Au$_4$GeP$_{10}$ (space group R3m); DFT (r2SCAN); nearest neighbours (P–P) 2.17 Å; nearest neighbours (Au–P) 2.37 Å; nearest neighbours (Ge–P) 2.65 Å
LaIrAl$_{11}$ intermetallic (space group C2/m); DFT (r2SCAN); energy of formation -0.3 eV/atom
EuSrLiTeO$_6$ (space group Pc); DFT (r2SCAN); nearest neighbours (Te–O) 1.92 Å; nearest neighbours (Li–O) 2.08 Å; nearest neighbours (Eu–O) 2.33 Å; nearest neighbours (Sr–O) 2.48 Å
Sc$_5$Si$_2$As (space group I4/mcm); DFT (r2SCAN); plasma frequency 2.21 eV; rms Fermi velocity 2.23 ×10⁵ m/s; resistivity times mean free path 24.5 ×10⁻¹⁶ Ω m²; lowest plasma frequency 1.73 eV; highest plasma frequency 2.41 eV; resistivity times mean free path along best axis 21.0 ×10⁻¹⁶ Ω m²
LaV$_2$Ir$_2$ intermetallic (space group I4/mmm); DFT (r2SCAN); unscreened plasma energy of free electrons 3.38 eV; least unscreened plasma energy over polarisations 2.03 eV; lowest plasmon 12.84 eV; sunlight absorbed by an opaque piece 45 %; daylight through a 10 nm film 21 %; width of hyperbolic range 0.00 eV
Y$_7$O$_6$F$_9$ (space group C2); r2SCAN + spin-orbit coupling; valence spin splitting 0.00 meV; conduction spin splitting 0.00 meV
FrAlF$_4$·2H$_2$O (space group C2/c); hybrid DFT (HSE06); computed band gap 8.3 eV
MnAg$_4$Ge$_2$S$_7$ (space group Cc); DFT (r2SCAN); shear modulus 15.1 GPa; Young's modulus 41.6 GPa; Poisson ratio 0.38; density 4.59 g/cm³; hydrostatic bulk modulus 54.8 GPa; universal anisotropy index 0.20
lithium tantalum oxide Li$_2$Ta$_4$O$_{11}$ (space group R$\bar{3}$c); DFT (r2SCAN); mean Bader charge (Li) 0.93 e; mean Bader charge (Ta) 3.07 e; mean Bader charge (O) -1.28 e
strontium copper iridium oxide SrCuIrO$_6$ (space group C2); r2SCAN shifted to the HSE06 gap; refractive index at 589 nm (at 30° from c) 2.77; refractive index at 589 nm (at 43° from a) 3.13; refractive index at 589 nm (at 27° from b) 3.48
TaW intermetallic (space group Fd$\bar{3}$m); DFT (r2SCAN); mean Bader charge (Ta) 0.49 e; mean Bader charge (W) -0.49 e
CuCsPS$_4$ (space group I4/mcm); r2SCAN+rVV10; electrons per atom (filled shells, Cs 5p) 6.0; band centre from the valence band top (filled shells, Cs 5p) -8.07 eV; electrons per atom (filled shells, Cu 3d) 9.5; band centre from the valence band top (filled shells, Cu 3d) -2.82 eV; electrons per atom (filled shells, P 3p) 2.8; electrons per atom (filled shells, S 3p) 4.7